Simulation summary

Q: What does rev-vdW-DF2 give for PbSSnTe [No. 31] (-3% biaxial strain in the (010) plane)?
A: The theoretical bandgap is 0.0 eV.

Task: estimate the DFT-LDA result for NbW2MoS5Te3 [Pm].
Answer: theoretical bandgap 0.0 eV

Task: estimate the HSE06@PBE result for InF₃ (indium(III) fluoride) [No. 221].
Answer: theoretical bandgap 6.0 eV
As measured, InF3 (R-3c) has a band gap of 8.2 eV.

Q: What does GGA-PBEsol give for MoN₃W₂ [No. 187] (-1% uniaxial strain along [1-100])?
A: The theoretical bandgap is 0.0 eV.